Calculated properties

1. trigonal Se7TeW4 (space group #156), neutral native Se interstitial, 36-atom host supercell: GFN1-xTB (tight binding) calculated width of the largest electronic gap close to EF 0.208 eV, calculated highest occupied to lowest unoccupied eigenvalue gap 0.208 eV
2. chalcopyrite LiInTe2 (space group I-42d), neutral Li-on-In antisite, 32-atom cell: vdW-DF-C09 calculated width of the largest electronic gap close to EF 1.451 eV, calculated highest occupied to lowest unoccupied eigenvalue gap 0.000 eV [observed: undoped LiInTe2 (chalcopyrite, I-42d): band gap = 1.46 eV]
3. Cd2SnO4 (space group Pbam), neutral O interstitial, 28-atom cell: HSE06@PBE calculated width of the largest electronic gap close to EF 1.891 eV, calculated highest occupied to lowest unoccupied eigenvalue gap 1.891 eV
4. rhombohedral Ge2MgO6Zn (space group #146), neutral native Mg interstitial, 40-atom host supercell: HSE06@PBE calculated width of the largest electronic gap close to EF 3.679 eV, calculated highest occupied to lowest unoccupied eigenvalue gap 1.321 eV
5. monoclinic Cd3MgSe2Te2 (space group #6): PBE0 calculated width of the largest electronic gap close to EF 2.236 eV, calculated highest occupied to lowest unoccupied eigenvalue gap 2.236 eV
6. orthorhombic F2Pb (space group #71), O dopant on a F site, doped with 6.25% oxygen and biaxially strained by +1.6% in the (110) plane: DFT-PBEsol calculated width of the largest electronic gap close to EF 3.159 eV, calculated highest occupied to lowest unoccupied eigenvalue gap 0.113 eV [observed: undoped F2Pb (phase not stated): band gap = 5.8 eV (300 K)]
7. Hg3AsSe3SI (space group P63mc), neutral Hg interstitial, 36-atom cell: DFT (r2SCAN) calculated width of the largest electronic gap close to EF 0.887 eV, calculated highest occupied to lowest unoccupied eigenvalue gap 0.887 eV
8. trigonal SSeZr (space group #156), neutral S antisite on the Se site, 27-atom host supercell: r²SCAN+D3(BJ) calculated width of the largest electronic gap close to EF 0.981 eV, calculated highest occupied to lowest unoccupied eigenvalue gap 0.981 eV [observed: SSeZr (P-3m1): band gap = 1.46 eV (single crystal, n-type, approximate)]
9. trigonal S4SnTi (space group #164), neutral missing S atom (next to 3 Sn), 24-atom host supercell: r²SCANh calculated width of the largest electronic gap close to EF 0.974 eV, calculated highest occupied to lowest unoccupied eigenvalue gap 0.974 eV
10. orthorhombic Si7Sn (space group #38), neutral Si antisite on the Sn site, 32-atom host supercell: DFT (r2SCAN) calculated width of the largest electronic gap close to EF 0.587 eV, calculated highest occupied to lowest unoccupied eigenvalue gap 0.587 eV
11. rhombohedral CdF6Pt (space group #148), neutral missing F atom, 32-atom host supercell: DFT-PBEsol calculated width of the largest electronic gap close to EF 0.891 eV, calculated highest occupied to lowest unoccupied eigenvalue gap 0.891 eV
12. monoclinic Pb6SeTe5 (space group #10), Sb dopant on a Te site (site 1 of 3), substitution level 1/10: DFT-PBE calculated width of the largest electronic gap close to EF 0.431 eV, calculated highest occupied to lowest unoccupied eigenvalue gap 0.000 eV